Calculated properties

the aqueous cleavage of the Si-Si bond of SiF3-SiH2PH2 (a cluster model of phosphorus-doped silicon) by HF2⁻, 3 further explicit waters, etchant at 1 mol/L, an alternative to the lowest path found, associative path by r²SCAN-D4/SMD//B3LYP-D4 (remark: this method missed its lab check; rough, as a constrained structure stands in for a saddle) => maximum Gibbs energy rise from the reactants or any minimum to a later transition state at 25 °C 51.2 kJ/mol
aqueous HCl attack on the Sn-O bond joining Sn(OH)3 and OIn(OH)2(H2O) in a cluster model of an In/Ga/Zn/Sn oxide like IGZO or ITO, 3 further explicit waters, etchant at 1 mol/L, its parts already together, a path on which the metal first binds the new group by PBE0-D3(BJ)/SMD//B3LYP-D4 (remark: this method missed its lab check; the metal has fewer neighbors than in many solids, so may react far more easily than its film; the metal may hold too few waters; ωB97M-V's barriers on metals are below measured ones; forms with a further bridge, which can be much lower, were left out) => maximum Gibbs energy rise from the reactants or any minimum to a later transition state at 25 °C 45.6 kJ/mol, log10 of the Eyring rate constant per bond (s⁻¹) at 25 °C and 1 M preassociated etchant 4.8